Compound, Symmetry, Method, Result
cubic La4AsP3, "Pm-3m, no. 221", PBEsol, crystal density 5.53 g cm⁻³; DOS at the Fermi level 0.08 per eV per atom
damaraite (Pb3O2(OH)Cl), -, G0W0 with spin-orbit coupling, computed energy band gap 3.42 eV
orthorhombic lead bromochloride, "Pnma, no. 62", r2SCAN+rVV10, highest Γ-point phonon frequency without LO–TO splitting 199 cm-1; position of the strongest Raman peak between 120 and 400 cm⁻¹ 154 cm-1; Raman scattering efficiency of the strongest peak in the 120–400 cm⁻¹ range 383.4 10⁻⁹ per cm and steradian; combined scattering efficiency of all Raman peaks from 120 to 400 cm⁻¹ (longitudinal optical phonons omitted) 573.2 10⁻⁹ per cm and steradian; Raman area ratio A_peak/A_total (strongest peak within 120–400 cm⁻¹ over full spectrum) 24 %
rhombohedral Lu3GaO6, "R-3, no. 148", DD-r2SCANH with spin-orbit coupling, Eg^dir − Eg (DD-r2SCANH) 0.14 eV
orthorhombic Cs2Pd3S4, "Fmmm, no. 69", HSE06, computed energy band gap 2.35 eV
tetragonal BaNi2S2, "I4/mmm, no. 139", r²SCAN, cell volume per atom 18.1 Å3/atom
cubic Ba(BH4)2, "Fm-3m, no. 225", r²SCAN, computed energy band gap 5.42 eV
cubic thallium bismuth sulfide, "Fd-3m, no. 227", "r2SCAN+rVV10, averaged at 300 K", average effective mass of holes 0.19 m0
Al2Hf5N3, R-3m, r²SCAN, crystal density 11.09 g cm⁻³; signed distance to the hull of all other phases (positive above) 33 meV atom⁻¹; cohesive energy 6.65 eV/atom; DOS at the Fermi level 0.34 per eV per atom
fluorite-type scandium dihydride, -, "phonons alone in PBEsol, at 300 K", electron mean free path at room temperature 11.6 nm
CaTaO2N, Cc, the Bethe-Salpeter equation (on r2SCAN's bands), S1 exciton binding energy (BSE) 0.313 eV; energy of the first bright exciton relative to the lowest singlet exciton 106 meV; total oscillator strength density of the lowest-lying bright exciton 0.89 per nm³; polarization-maximized oscillator strength of the lowest bright excitonic transition 2.7 per nm³
AgHg2AsCl2, I-42d, r2SCAN+D4, me* 0.20 m0